r²SCAN gives Ba3AlO4F (Pnma) an average Bader charge of Ba of 1.57 e, an average Bader charge of Al of 2.52 e, an average Bader charge of O of -1.59 e and an average Bader charge of F of -0.87 e.

r²SCAN gives Ag₂TeS (#5) a resistivity–mean free path product along the worst axis of 49.4 ×10⁻¹⁶ Ω m².

r²SCAN gives SrMg₂PtSi (#107) an electric field gradient Vzz at Sr of 6.59 ×10²¹ V/m², an EFG asymmetry parameter η at the Sr site of 0.00, an absolute value of eQV_zz/h at the strontium nucleus of 48.6 MHz, a highest NQR transition frequency for Sr of 8.10 MHz, an electric field gradient Vzz at Mg of -0.78 ×10²¹ V/m² and an EFG asymmetry parameter η at the Mg site of 0.82.

r²SCAN predicts that Mg₂NiAu₄ (#139) (remark: metallic, and in good metals electrons carry most of the heat) has an electronic thermal conductivity from the Wiedemann–Franz law at room temperature of 43 W m⁻¹ K⁻¹, a Pugh's ductility index (B/G) of 2.88, a speed of sound (longitudinal) of 3.69 km/s, a S-wave velocity VS of 1.80 km/s, an average elastic wave velocity vm of 2.02 km/s, a θ_Debye of 233 K and a minimum lattice thermal conductivity κ_min of 0.61 W m⁻¹ K⁻¹.

r2SCAN+rVV10 gives LaAg₂Cl₅ (#15) a me* of 0.68 m₀.

r²SCAN predicts that HfNiRhSn (#216) has an E_f of -0.61 eV atom⁻¹.

r²SCAN predicts that Sc₁₂Pd₆Bi (#204) has a calculated electronic band gap Eg with SOC included of 0.00 eV.

r²SCAN gives CrB-type HfAl (Cmcm) a plasma frequency of 4.83 eV, a r.m.s. Fermi speed of 5.74 ×10⁵ m/s, a bulk resistivity × electron mean free path of 12.7 ×10⁻¹⁶ Ω m², a min. plasma freq. of 3.60 eV, a maximum plasma energy ħω_p of 6.51 eV and a figure of merit ρλ along the optimal transport axis of 7.11 ×10⁻¹⁶ Ω m².

r²SCAN predicts that Ca₂ZnSi (#11) has an E_f of -0.46 eV atom⁻¹.

r²SCAN predicts that Ca2Cu5Au5 (Pmmm) has a real relative permittivity (n² − k²) at 633 nm of -9.9 and an ε″(633 nm) of 10.

r²SCAN predicts that VMoCo6 (P4/mmm) has an absolute value of eQV_zz/h at the molybdenum nucleus of 0.091 MHz and a highest NQR transition frequency for Mo of 0.027 MHz.

r2SCAN+U predicts that FeRu₃O₆ (#65) has a shear modulus G of 67.5 GPa, an elastic modulus of 183 GPa, a Poisson ratio of 0.35, a ρ of 6.83 g cm⁻³, a bulk modulus of elasticity of 198 GPa and a universal anisotropy index A^U of 0.83.

r²SCAN predicts that Y₄C₇ (#14) has an Y 4d orbital occupancy per atom of 1.7, a normalized first moment of the occupied Y 4d projected density of states about the VBM of -3.01 eV, a C 2p orbital occupancy per atom of 3.2 and a normalized first moment of the occupied C 2p projected density of states about the VBM of -3.97 eV.

r²SCAN gives antimony-121 Mössbauer spectra of La₂RhCu₃Sb₄ (#115) a ⟨δ⟩ relative to InSb of 0.60 mm/s.

r2SCAN shifted to the HSE06 gap predicts that Na3VO2S2 (Pbca) has an index of refraction along a at a wavelength of 589 nm of 1.99, a refractive index at 589 nm for light polarized along b of 2.14 and a refractive index for 589 nm light polarised parallel to the c-axis of 2.21.

r²SCAN gives Li₄TmY₃Se₈ (#166) a me* of 0.52 m₀.